DFT results

r²SCAN on HSE06 geometries predicts that the $\mathrm{La_{Hf}}$-$\mathrm{H_{i}}$ associate in monoclinic HfO$_2$ (charge -1, spin 1/2, about C1 symmetry, nucleus: O with 4 Hf at 2.09 to 2.38 Å, 2.18 Å from the atom with the most spin) (remark: this charge is never the stable one) has an e²qQ/h for ¹⁷O of 0.93 MHz and a net spin within the atom's Voronoi cell of 0.074 electrons.
r²SCAN on HSE06 geometries predicts that the $\mathrm{Al_{Si}}$-$\mathrm{Cu_{i}}$ associate in quartz (SiO$_2$) (P3$_2$21) (charge +1, spin 1/2, about C1 symmetry, nucleus: O with 2 Si at 1.68 Å and 1 Cu at 1.92 Å, 1.92 Å from the atom with the most spin) has an e²qQ/h for ¹⁷O of 5.12 MHz and a net spin within the atom's Voronoi cell of 0.043 electrons.
r²SCAN on HSE06 geometries gives $\mathrm{Zn_{Al}}$ in alpha-Al$_2$O$_3$ (R$\bar{3}$c) (charge 0, spin 1/2, about C1 symmetry, nucleus: O with 4 Al at 1.86 to 1.99 Å, 2.65 Å from the atom with the most spin) an e²qQ/h for ¹⁷O of 1.62 MHz and a net spin within the atom's Voronoi cell of 0.044 electrons.
DD-PBE0 on HSE06 geometries gives $\mathrm{V_{Si}}$ in hafnon (HfSiO$_4$) (charge -1, spin 1/2, about C1 symmetry, nucleus: O with 2 Hf at 1.95 to 1.96 Å, 2.49 Å from the atom with the most spin) (remark: the sign means little, as η is near 1) an e²qQ/h for ¹⁷O of -0.79 MHz.
HSE06 gives the $\mathrm{V_{Ge}}$-$\mathrm{V_{O}}$ associate in rutile GeO$_2$ (P4$_2$/mnm) (charge -1, spin 1/2, about Cs symmetry, nucleus: O with 2 Ge at 1.78 Å, 2.78 Å from the atom with the most spin, mean of 2 alike) (remark: the sign means little, as η is near 1) an e²qQ/h for ¹⁷O of -6.79 MHz and a nuclear quadrupole coupling asymmetry η of 0.94.
r²SCAN on HSE06 geometries gives the $\mathrm{Ge_{In}}$-$\mathrm{F_{i}}$ associate in bixbyite In$_2$O$_3$ (charge +1, spin 1/2, on the In site with 6 O at a mean 2.18 Å, about C1 symmetry, nucleus: O with 1 Ge at 1.89 Å and 2 In at 2.29 to 2.37 Å, with the most spin) (remark: a lower, rearranged state exists) an e²qQ/h for ¹⁷O of -10.4 MHz and a net spin within the atom's Voronoi cell of 0.742 electrons.
r²SCAN on HSE06 geometries gives the $\mathrm{V_{O}}$-$\mathrm{V_{Zr}}$ associate in ZrHfO$_4$ (Pc) (polar orthorhombic phase, Hf and Zr in alternate (001) planes, charge -1, spin 1/2, on the O site with 1 Hf and 2 Zr at a mean 2.11 Å, about C1 symmetry, nucleus: O with 2 Hf at 2.04 to 2.14 Å and 1 Zr at 2.07 Å, 2.73 Å from the atom with the most spin) (remark: this charge is never the stable one) an e²qQ/h for ¹⁷O of 1.97 MHz and a net spin within the atom's Voronoi cell of 0.019 electrons.
r²SCAN on HSE06 geometries gives Mg on Ga's site in beta-Ga2O3 (C2/m) (charge +1, spin 1, on the Ga site with 6 O at a mean 2.00 Å, about C1 symmetry, nucleus: O with 2 Ga at 1.92 to 2.09 Å and 1 Mg at 2.15 Å, with the most spin) an e²qQ/h for ¹⁷O of -11.4 MHz and a net spin within the atom's Voronoi cell of 0.746 electrons.